Calculated properties

compound, symmetry, system, theory, remark, result
"Mo(110)-(2×1)-O (θ = 1/2, 3-fold hollow sites)", -, "I atom (bonded to Hf) of intact adsorbed HfI4, θ = 0.89 nm⁻²", r²SCAN+rVV10, -, r(I-Hf) 2.75 Å; height h above the top non-H atom of the adsorbate-free slab 4.2 Å
amorphous InGaZnO_x (In/Ga/Zn molar ratio 1/3/6), -, "O atom (neighbours Zn at 1.88 Å (which has 5 O), Ga at 1.89 Å (4 O), Zn at 1.92 Å (4 O); 2.42 Å from the defect) at interstitial H (charge -1; as H on metal; nearest metals Ga at 1.6 Å, Zn at 1.9 Å, Ga at 2.5 Å, Zn at 3.2 Å and Zn at 3.5 Å)", LAK on r²SCAN geometries, such values missed their lab check; a learned potential made the glass; usually not the lowest form at this charge, nuclear quadrupole coupling constant C_Q of ¹⁷O 3.25 MHz; ηQ 0.07
Σ3 (112)[1-10] symmetric tilt grain boundary of CsCl-structured RuAl with substitutional Cu on Al sites, -, areal solute density 4.59 atoms/nm², PBEsol + Landauer transport, "the same calculation in r2SCAN missed its lab check on pure metals' clean boundaries; a lower, rearranged form isn't counted; may not be converged", solute-induced increase in specific grain boundary resistance 0.306 fΩ m²; AR 0.928 fΩ m²; mean electron reflection probability 55.9 %; Landauer G/A 0.6026 ×10¹⁵ S/m²
gaseous InH2I, -, name: dihydridoiodoindium, ωB97M-V//ωB97X-D3(BJ), -, I(5p) character of the hole left by vertical ionisation 91 %; H(1s) character of the hole left by vertical ionisation 8 %; hole-orbital RMS radius (vertical ionisation) 1.7 Å
"hydroxylated monoclinic ZrO2(-111), with 4.5 bridging OH per nm²", -, "acetylacetone (enol) adsorbed, 1.33 nm² cell", r²SCAN+rVV10, not checked against measurements, energy change on adsorption of the intact molecule (negative if bound) -1.27 eV
dizirconium silicide, I4/mcm, Si(Zr), RPBE + defect scattering theory, not checked against measurements, "average residual resistivity per at.% over crystal directions, dilute limit 30.5 μΩ cm per at.%"
amorphous InGaZnO4 of low density (5.53 g/cm³), -, "O atom (neighbours Ga at 1.87 Å (which has 4 O), Ga at 2.04 Å (4 O), In at 2.16 Å (4 O); 1.81 Å from the defect) at an O vacancy (charge +2; the missing O was bonded to 3 In and 1 Ga; nearest metals Ga at 2.1 Å, In at 2.3 Å, In at 2.6 Å, In at 2.6 Å and Ga at 3.3 Å)", HSE06 ΔSCF on r²SCAN geometries, "not checked against measurements; a learned potential made the glass; includes a lasting rearrangement of the glass; without the cell's charged background, about 0.2 eV higher per unit of positive charge", O 1s XPS binding energy shift vs. the mean over O atoms in the defect-free film 0.86 eV
CH3OH adsorbed on the Ir(111) surface with 1.9 preadsorbed EtCp ligands per nm², -, in-plane cell area 1.61 nm², optB88-vdW//rev-vdW-DF2, the same calculation in rev-vdW-DF2 missed its lab check on clean surfaces, chemisorption or physisorption energy (negative if bound) -0.66 eV
a-AlN, -, "reaction Al-N + H2 → Al-H + H-N of one molecule with one Al-N bond, at one 1.9 Å bond picked as typical, with the attacked Al bonded to 4 N, and the leaving N to 4 Al at angles of 112°, 116° and 121° to the bond, at the transition state", r²SCAN+rVV10, a learned potential made the glass; the attacked bond doesn't fully break, imaginary-mode wavenumber with the rest of the host held rigid 570 cm⁻¹; Al–N distance (attacked atom to leaving atom) 2.11 Å; distance from the molecule-derived attacking H to the attacked Al site 1.98 Å; distance of the transferred hydrogen from the incoming molecule's attacking hydrogen 1.08 Å; r(leaving N···transferred H) 1.22 Å
[Ti(C2O4)(OH)(H2O)3]⁺(aq), -, "octahedral, singlet, ligand bound by 2 carboxyl O; ligand, in any protonation state: oxalate", ωB97M-V/SMD//B3LYP-D4 with 12 explicit outer waters, -, total outer-water charge (IAO) 0.67 e
"wz-Al0.67Sc0.33N:Ca,Hf with 2.08% Ca and 2.08% Hf as percentages of all cation sites", -, "zero external stress, random alloy modelled by one Al30Sc16HfCaN48 SQS", DFT-LDA, the same calculation in r2SCAN+rVV10 missed its lab check, kt2 (electromechanical coupling) 28.1 %
F substitutional at the Te site of freestanding single-layer 2H-MoTe2, -, -, rev-vdW-DF2, "a lower bound, as the guest's own compounds aren't counted; not checked against measurements", "formation energy of the neutral defect under Mo-rich conditions, with μ_F referenced to F2 gas -1.34 eV; formation energy of the neutral defect under Te-rich conditions, with μ_F referenced to F2 gas -1.07 eV"
gas-phase reaction Ta(CF3)F4 → TaF4 + CF3, -, -, ωB97M(2)//PBE0-D3(BJ), -, bond dissociation enthalpy at 298 K 261.4 kJ mol⁻¹
a-HfO2 (6.7 OH/nm²), -, "pyridine adsorbed, A = 1.19 nm² per cell", transition-state theory on ωB97M-V//r²SCAN+rVV10, not checked against measurements; one patch of a glass that a learned potential made, Arrhenius activation energy of molecular desorption at 250 °C 1.34 eV; log10 of the rate constant for non-dissociative desorption in s⁻¹ at 150 °C 1.0; log10 of the rate constant for non-dissociative desorption in s⁻¹ at 250 °C 4.1; log10 of the rate constant for non-dissociative desorption in s⁻¹ at 350 °C 6.2; log10 of the rate constant for non-dissociative desorption in s⁻¹ at 450 °C 7.6
orthorhombic (Pca2_1) Hf0.5Zr0.5O2(001) ferroelectric capacitor with V-terminated VN(111) electrodes at zero bias, -, "8-cation-layer ordered-alloy film, NaCl-type VN coherently strained to it, single domain, atomically abrupt interfaces, cubic fluorite as the polarization reference", LDA on r²SCAN+rVV10 geometries, the same calculation in HSE06 missed its lab check, n-type Schottky barrier with polarisation pointing away from the interface 1.01 eV; φBn at the interface where P points from the film into the electrode 1.32 eV; hole barrier height for polarization directed away from the interface 2.99 eV; Φp (P pointing toward the interface) 2.68 eV
Σ31 (651)[-111] symmetric tilt grain boundary in CsCl-type IrAl, -, -, PBEsol+SOC + Landauer transport, the same calculation in r2SCAN missed its lab check on pure metals' clean boundaries; may not be converged, AR 6.47 fΩ m²; mean electron reflection probability 66.5 %; Landauer G/A 0.1028 ×10¹⁵ S/m²
4H-carborundum, -, "C(i)-O(i) associate, 4H phase, q = 0, C lattice site with 4 C–Si distances of 1.88–1.90 Å", r²SCAN, -, "net Bader charge of one silicon atom located 2.6 Å from the centre of the defect 2.75 e; net Bader charge of one carbon atom located 2.7 Å from the centre of the defect -2.75 e; net Bader charge of one silicon atom located 2.8 Å from the centre of the defect 2.84 e; net Bader charge of one silicon atom located 3.0 Å from the center of the defect, for the lower-valued of 2 kinds of site there 2.72 e; Bader charge of one Si atom 3.0 Å from the defect center (higher value of the 2 types at that distance) 2.78 e; net Bader charge of one carbon atom located 3.2 Å from the centre of the defect -2.75 e"
amorphous TiO2 with 4.1 OH per nm², -, "reaction O-H* + HfCl4 → O-HfCl3* + HCl at a full inhibitor layer of 3-hexyne (bound by hexyne + H* → C6H11*; 2.7 per nm²), 1.46 nm² cell, gas at 10 Pa", transition-state theory on r²SCAN+rVV10, "not checked against measurements; a higher saddle may lie on the way; an unconfirmed saddle; one patch of a glass that a learned potential made; the rate leaves out the wait in a deeper state, so may be far too fast; the separated products may be too high; with estimated vibrations", "log10 of the net rate per site in s⁻¹ at 150 °C, ignoring competing reactions -1.8; log10 of the net rate per site in s⁻¹ at 250 °C, ignoring competing reactions 1.6; log10 of the net rate per site in s⁻¹ at 350 °C, ignoring competing reactions 3.7"
"wz-AlN:Ca,Hf with 8.33% Ca and 8.33% Hf as percentages of all cation sites", -, "(0001) monodomain film, in-plane biaxial strain +1%, a single quasi-random Al40Ca4Hf4N48 configuration", r²SCAN+rVV10, not checked against measurements, "e33 piezoelectric coefficient 1.97 C m⁻²; e31 piezoelectric coefficient -0.60 C m⁻²; e15 piezoelectric coefficient -0.27 C m⁻²; e31,f -1.46 C m⁻²"
"the aqueous cleavage of the Sn-O bond of Sn(OH)3-OIn(OH)2(H2O) (a cluster model of an oxide of In, Ga, Zn or Sn, such as IGZO or ITO) by water", -, "3 further explicit waters, in pure water, hydrolysis", r²SCAN-D4/SMD//B3LYP-D4, "this method missed its lab check; includes the metal's uptake of water; the metal may hold too few waters; forms with a further bridge, which can be much lower, were left out", "reactant-complex free energy at 25 °C, referenced to the free reactants -107.4 kJ mol⁻¹; G(TS) − ΣG(isolated reactants) for Sn–O bond cleavage at 25 °C -58.2 kJ mol⁻¹; Gibbs energy ΔG of the post-reactive complex relative to the reactants at infinite separation (25 °C) -62.2 kJ mol⁻¹"
gas-phase reaction Al(CH3)Br2 → AlBr + CH3Br, -, -, PBE0-D3(BJ), -, TS imaginary mode frequency (absolute value) 742 cm⁻¹; breaking Al-Br bond distance at the TS 2.482 Å; breaking Al-C bond distance at the TS 2.678 Å; TS C···Br distance (bond formation) 2.393 Å
H2O* + O* → 2 OH* on the Si-terminated NbSi2(10-12) surface, -, -, RPBE//rev-vdW-DF2, the surface itself rearranges, activation barrier with respect to the separately adsorbed reactants 0.21 eV
amorphous InGaZnO_x (In/Ga/Zn molar ratio 3/1/1), -, "O atom (bonded to 2 Ga; 3.18 Å from the defect) at interstitial H (charge -1; as H on metal; nearest metals In at 1.8 Å, In at 2.2 Å, Ga at 2.9 Å, In at 3.0 Å and Zn at 3.7 Å)", HSE06 on r²SCAN geometries, such values missed their lab check; a learned potential made the glass; usually not the lowest form at this charge; includes a lasting rearrangement of the glass, nuclear quadrupole coupling constant C_Q of ¹⁷O -6.37 MHz
gaseous CMe2⁺, -, "doublet, cation of: dimethylcarbon", ωB97X-D3(BJ), -, zero point energy (ZPE) 2.036 eV
layer of (001)-oriented m-HfO2 with an amorphous SiO2 underlayer, -, O atom (bonded to 1 Si at 1.67 Å and 2 Hf at 2.12 to 2.32 Å; 3.0 Å from the defect's centre; 0.5 Å into the monoclinic HfO2 from the interface) at an O vacancy (charge 0; 1.8 Å into the monoclinic HfO2 from the interface) in a stack, PBEsol ΔSCF on HSE06 geometries, atoms' shifts narrowly missed their lab check; one small model of the interface, "O 1s core-level shift relative to the mean binding energy inside the defect-free monoclinic HfO2 0.89 eV; initial-state O 1s binding-energy shift with respect to the mean peak position inside the monoclinic HfO2 without the defect 0.39 eV; core-hole screening contribution to the O 1s binding energy shift, referenced to the average over interior sites of defect-free m-HfO2 0.50 eV"
the reaction cyclo[C(CHCH2)CHCHCHCH]* + O* → cyclo[C(CHCH)CHCHCHCH]* + OH* on Ru(0001), -, -, RPBE//rev-vdW-DF2, -, activation barrier with respect to the separately adsorbed reactants 1.65 eV
crystalline germanium (Fd-3m) doped to 1.4×10²¹ cm⁻³ with substitutional thallium (3.12 atomic percent), -, "periodically doped with neutral impurities, r2SCAN cell parameters from before doping, excluding SOC, CB edge read at the L point", TASK on r²SCAN geometries, the same calculation in HSE06 missed its lab check; the band edge that is followed isn't the host's outermost in this method, computed Eg(charged) − Eg(neutral) for the undoped host with as many holes in jellium 0.017 eV
CaF2, Fm-3m, "Na on Ca's site, in its lowest form at each charge", HSE, the supercell may bias an open shell's anisotropy; not checked against measurements, "formation energy relative to the unstrained crystal at -1.5% hydrostatic volume strain, defect charge 0 29 meV; formation energy relative to the unstrained crystal at +1.5% hydrostatic volume strain, defect charge 0 -34 meV; formation energy relative to the unstrained crystal at -2% biaxial strain in the (001) plane, most stable orientation, defect charge 0 -7 meV; formation energy relative to the unstrained crystal at +2% biaxial strain in the (001) plane, most stable orientation, defect charge 0 -167 meV; strain-induced shift in formation energy for the lowest-energy defect orientation, uniaxial stress along [110], -1% strain, q = 0 0 meV; strain-induced shift in formation energy for the lowest-energy defect orientation, uniaxial stress along [110], +1% strain, q = 0 -21 meV"
gas-phase reaction LaI3 + H2O → LaI2(OH) + HI, -, -, PBE0-D3(BJ), not checked against measurements, ΔH_rxn at 298 K 35.0 kJ mol⁻¹; molar reaction entropy Δ_rS_m at 298 K and 1 bar 16 J/(mol K)
Ti-doped Pbcn HfO2 (12.5 cat.% Ti), -, "zero external stress, random alloy modelled by one Hf28Ti4O64 SQS", HSE06 on r²SCAN+rVV10 geometries, not checked against measurements, energy relative to the polar o-phase (Pca2_1) -45.3 meV per formula unit
Li2Ga, Cmcm, "r²SCAN meta-GGA geometry, axes labelled b, a, c from longest to shortest", LAK + Boltzmann transport with a constant mean free path, the same calculation in r2SCAN missed its lab check, 1/(e·abs(mean RH)) at 295 K 4.15 ×10²² cm⁻³; Hall mobility at 295 K normalized to a 1 nm mean free path 0.980 cm²/Vs
"indium zinc oxide (amorphous, 1 In per 2 Zn)", -, "O atom (bonded to 1 In and 3 Zn; 2.55 Å from the defect) at interstitial H (charge -1; as H on metal; nearest metals Zn at 1.7 Å, Zn at 1.7 Å, Zn at 1.8 Å, Zn at 2.8 Å and In at 3.2 Å)", HSE06 on r²SCAN geometries, such values missed their lab check; a learned potential made the glass; it may ionize in a larger cell; usually not the lowest form at this charge, nuclear quadrupole coupling constant C_Q of ¹⁷O 1.42 MHz